First-principles data

sodium bismuth sulfide (NaBiS2) [Cmmm, orthorhombic] | PBEsol | energy relative to the I41/amd order: -13.34 meV/atom